First-principles data

At the PET-OMAD-S (machine-learned potential) level, Pb4SeS3 (space group Pm-3m) shows a Voigt–Reuss–Hill shear modulus of 24.62 GPa, an E_VRH of 63.99 GPa, a frequency of the highest optical mode at Γ in the computed cell of 100.5 cm-1, a ΔE_mix vs. Fm-3m PbSe and Fm-3m PbS of 8.498 meV per atom, a Poisson's ratio νH in the Hill approximation of 0.300 and a longitudinal sound velocity vl (polycrystalline) of 3.304 km s⁻¹.
At the PET-OMAD-S (machine-learned potential) level, monoclinic NiP₂ shows a Voigt–Reuss–Hill shear modulus of 64.85 GPa, an E_VRH of 165.2 GPa, an energy relative to the pyrite phase of 69.49 meV per atom, a Poisson's ratio νH in the Hill approximation of 0.274, a longitudinal sound velocity vl (polycrystalline) of 6.686 km s⁻¹ and a vt (polycrystal) of 3.733 km s⁻¹.
At the Stillinger-Weber (force field) level, HgZn₂S₂Te (space group P3m1, #156) shows a Voigt–Reuss–Hill shear modulus of 31.99 GPa, an E_VRH of 85.32 GPa, a C11 of 147.5 GPa, a C12 of 72.74 GPa, a C13 of 54.64 GPa and a C33 of 118.3 GPa.
According to GGA-PBEsol, Zr₃ZnPtNiAl₃ (space group P-6, #174) has a Voigt–Reuss–Hill shear modulus of 70.61 GPa, an E_VRH of 181.9 GPa, a C11 of 223.6 GPa, a C12 of 89.14 GPa, a C13 of 118.8 GPa and a C33 of 185.5 GPa.
According to GGA-PBEsol, Lu₂BiPO₆ (space group R3m, #160) has a Voigt–Reuss–Hill shear modulus of 21.52 GPa, an E_VRH of 59.13 GPa, a Poisson's ratio νH in the Hill approximation of 0.373, a longitudinal sound velocity vl (polycrystalline) of 3.915 km s⁻¹, a vt (polycrystal) of 1.760 km s⁻¹ and an elastic Debye temperature θD of 232.7 K.
According to Stillinger-Weber (force field), Cd3Hg3Se2TeS3 (space group Cm) has a Voigt–Reuss–Hill shear modulus of 25.66 GPa, an E_VRH of 66.85 GPa, a frequency of the highest optical mode at Γ in the computed cell of 350.4 cm-1, a ΔE_mix vs. Cm Cd₃Hg₃Se₂Te₄ and Cm Cd₃Hg₃Se₂S₄ of 15.25 meV per atom, a Poisson's ratio νH in the Hill approximation of 0.303 and a longitudinal sound velocity vl (polycrystalline) of 3.678 km s⁻¹.
At the PET-MAD-S 1.6+D3(BJ) (machine-learned potential) level, SrAlGaPo₄ (space group I222, #23) shows a Voigt–Reuss–Hill shear modulus of 15.56 GPa, an E_VRH of 39.19 GPa, a Poisson's ratio νH in the Hill approximation of 0.259, a longitudinal sound velocity vl (polycrystalline) of 2.627 km s⁻¹, a vt (polycrystal) of 1.498 km s⁻¹ and an elastic Debye temperature θD of 151.7 K.
At the EAM (force field) level, WTa₂Al (space group P4₂/mmc, #131) (remark: doubtful: the cell is unstable against strain in DFT) shows a Voigt–Reuss–Hill shear modulus of 71.13 GPa, an E_VRH of 189.8 GPa, a C11 of 355.1 GPa, a C12 of 125.3 GPa, a C13 of 115.2 GPa and a C33 of 300.6 GPa.
According to SevenNet-0 (machine-learned potential), Y₄NO₃ (space group Pm-3m, #221) has a Voigt–Reuss–Hill shear modulus of 75.00 GPa, an E_VRH of 193.8 GPa, a C11 of 312.5 GPa, a C12 of 76.73 GPa, a C44 of 54.96 GPa and a Poisson's ratio νH in the Hill approximation of 0.292.
According to PET-OMAD-S+D3(BJ) (machine-learned potential), Mg₂GeSiN₄ (space group I-4, #82) has a Voigt–Reuss–Hill shear modulus of 83.71 GPa, an E_VRH of 215.5 GPa, a C11 of 281.5 GPa, a C12 of 101.8 GPa, a C13 of 148.6 GPa and a C33 of 179.6 GPa.
According to PET-OMAD-S (machine-learned potential), TiSi₂C₃ (space group P3m1, #156) has a Voigt–Reuss–Hill shear modulus of 86.69 GPa, an E_VRH of 225.8 GPa, a C11 of 369.5 GPa, a C12 of 106.6 GPa, a C13 of 92.50 GPa and a C33 of 392.1 GPa.
At the PET-OMat-S+D3(BJ) (machine-learned potential) level, MgGa₂Se₄ (space group R-3m, #166) shows a Voigt–Reuss–Hill shear modulus of 12.00 GPa, an E_VRH of 31.81 GPa, a C11 of 83.51 GPa, a C12 of 34.20 GPa, a C13 of 9.12 GPa and a C33 of 35.94 GPa.
According to GGA-PBEsol, CaMoN₂ (space group P6₃/mmc, #194) has a Voigt–Reuss–Hill shear modulus of 162.7 GPa, an E_VRH of 397.2 GPa, a C11 of 442.6 GPa, a C12 of 155.9 GPa, a C13 of 107.9 GPa and a C33 of 504.8 GPa.
At the PET-OMAD-S (machine-learned potential) level, Sb₄GaNAs₄ (space group I-4, #82) shows a Voigt–Reuss–Hill shear modulus of 11.21 GPa, an E_VRH of 31.02 GPa, a C11 of 57.46 GPa, a C12 of 32.77 GPa, a C13 of 35.22 GPa and a C33 of 87.63 GPa.
At the MACE-MPA-0 (machine-learned potential) level, Ti4IrAu (space group P4/mmm) shows a Voigt–Reuss–Hill shear modulus of 67.99 GPa, an E_VRH of 179.9 GPa, a C11 of 249.8 GPa, a C12 of 128.2 GPa, a C13 of 139.2 GPa and a C33 of 213.2 GPa.
At the EAM (force field) level, Ti₂MoAu (space group Fm-3m, #225) shows a Voigt–Reuss–Hill shear modulus of 35.87 GPa, an E_VRH of 99.51 GPa, a C11 of 162.6 GPa, a C12 of 138.6 GPa, a C44 of 71.63 GPa and a Poisson's ratio νH in the Hill approximation of 0.387.
At the GGA-PBEsol level, GaAl₂Bi₃ (space group Pmn2₁, #31) shows a Voigt–Reuss–Hill shear modulus of 20.67 GPa, an E_VRH of 53.39 GPa, a Poisson's ratio νH in the Hill approximation of 0.291, a longitudinal sound velocity vl (polycrystalline) of 3.287 km s⁻¹, a vt (polycrystal) of 1.783 km s⁻¹ and an elastic Debye temperature θD of 186.7 K.
At the SOGGA level, In₂Ga₃P₄Sb (space group R3m, #160) shows a Voigt–Reuss–Hill shear modulus of 35.33 GPa, an E_VRH of 90.66 GPa, a C11 of 120.0 GPa, a C12 of 48.03 GPa, a C13 of 38.24 GPa and a C33 of 138.4 GPa.
According to PET-OMat-S (machine-learned potential), Al₄PAs₃ (space group P3m1, #156) has a Voigt–Reuss–Hill shear modulus of 41.30 GPa, an E_VRH of 103.2 GPa, a C11 of 128.3 GPa, a C12 of 44.85 GPa, a C13 of 31.21 GPa and a C33 of 145.2 GPa.
According to PET-OMat-S (machine-learned potential), Pd₅AgTe (space group P4/mmm, #123) has a Voigt–Reuss–Hill shear modulus of 35.15 GPa, an E_VRH of 96.46 GPa, a C11 of 151.7 GPa, a C12 of 103.7 GPa, a C13 of 116.3 GPa and a C33 of 158.5 GPa.
At the SevenNet-l3i5 (machine-learned potential) level, NbZn₂Si (space group P4/mmm, #123) (remark: doubtful: it relaxed to a cell whose proportions differ from the given one's by over 8%) shows a Voigt–Reuss–Hill shear modulus of 47.05 GPa, an E_VRH of 127.3 GPa, a C11 of 207.9 GPa, a C12 of 150.8 GPa, a C13 of 106.0 GPa and a C33 of 179.8 GPa.
According to GFN1-xTB (tight binding), Ga₄PAs₂Sb (space group I-4, #82) has a Voigt–Reuss–Hill shear modulus of 28.45 GPa, an E_VRH of 73.63 GPa, a C11 of 86.31 GPa, a C12 of 46.64 GPa, a C13 of 46.07 GPa and a C33 of 85.82 GPa.
At the PET-OMat-S (machine-learned potential) level, Ni₂PtB₃ (space group C2/m, #12) shows a Voigt–Reuss–Hill shear modulus of 60.16 GPa, an E_VRH of 162.9 GPa, a frequency of the highest optical mode at Γ in the computed cell of 729.6 cm-1, a ΔE_mix vs. R-3m PtB and R-3m NiB of 8.915 meV per atom, a Poisson's ratio νH in the Hill approximation of 0.354 and a longitudinal sound velocity vl (polycrystalline) of 5.234 km s⁻¹.
At the PET-OMat-S (machine-learned potential) level, Pb₅S₄Se (space group C2/m, #12) shows a Voigt–Reuss–Hill shear modulus of 25.49 GPa, an E_VRH of 65.20 GPa, a Poisson's ratio νH in the Hill approximation of 0.279, a longitudinal sound velocity vl (polycrystalline) of 3.336 km s⁻¹, a vt (polycrystal) of 1.848 km s⁻¹ and an elastic Debye temperature θD of 202.7 K.
According to SevenNet-l3i5 (machine-learned potential), Y₆Ge₂Te₃Se (space group C2, #5) has a Voigt–Reuss–Hill shear modulus of 25.70 GPa, an E_VRH of 67.06 GPa, a frequency of the highest optical mode at Γ in the computed cell of 193.3 cm-1, a ΔE_mix vs. Immm Y₃GeTe₂ and Immm Y₃GeSe₂ of 6.750 meV per atom, a Poisson's ratio νH in the Hill approximation of 0.305 and a longitudinal sound velocity vl (polycrystalline) of 3.996 km s⁻¹.
According to PET-OMat-S (machine-learned potential), FeAu₂Cu (space group P4/mmm, #123) has a Voigt–Reuss–Hill shear modulus of 34.19 GPa, an E_VRH of 94.55 GPa, a C11 of 165.3 GPa, a C12 of 107.8 GPa, a C13 of 127.5 GPa and a C33 of 153.0 GPa.
According to PET-OMAD-S (machine-learned potential), Mo₂Al₃ (space group Fdd2, #43) has a Voigt–Reuss–Hill shear modulus of 73.46 GPa, an E_VRH of 190.0 GPa, a Poisson's ratio νH in the Hill approximation of 0.293, a longitudinal sound velocity vl (polycrystalline) of 6.406 km s⁻¹, a vt (polycrystal) of 3.464 km s⁻¹ and an elastic Debye temperature θD of 468.8 K.
At the PET-OMat-S (machine-learned potential) level, AgAlIn2 (space group Amm2) shows a Voigt–Reuss–Hill shear modulus of 12.81 GPa, an E_VRH of 35.20 GPa, a Poisson's ratio νH in the Hill approximation of 0.374, a longitudinal sound velocity vl (polycrystalline) of 3.098 km s⁻¹, a vt (polycrystal) of 1.388 km s⁻¹ and an elastic Debye temperature θD of 164.5 K.
According to PET-OMAD-S (machine-learned potential), Na₂InSbI₆ (space group R3, #146) has a Voigt–Reuss–Hill shear modulus of 3.96 GPa, an E_VRH of 10.85 GPa, a C11 of 18.01 GPa, a C12 of 11.34 GPa, a C13 of 12.04 GPa and a C33 of 18.17 GPa.
According to MACE-MPA-0 (machine-learned potential), CaCu₄P₂ (space group R-3m, #166) has a Voigt–Reuss–Hill shear modulus of 36.72 GPa, an E_VRH of 97.97 GPa, a C11 of 178.9 GPa, a C12 of 91.75 GPa, a C13 of 46.56 GPa and a C33 of 166.5 GPa.
At the PET-OMat-S (machine-learned potential) level, Al2AgCu5 (space group P4/mmm) shows a Voigt–Reuss–Hill shear modulus of 31.77 GPa, an E_VRH of 87.67 GPa, a C11 of 141.5 GPa, a C12 of 103.9 GPa, a C13 of 118.7 GPa and a C33 of 129.0 GPa.
According to GGA-PBEsol, MgGeTe2 (space group R-3m) has a Voigt–Reuss–Hill shear modulus of 30.94 GPa, an E_VRH of 77.69 GPa, a C11 of 95.96 GPa, a C12 of 27.11 GPa and a C13 of 37.53 GPa.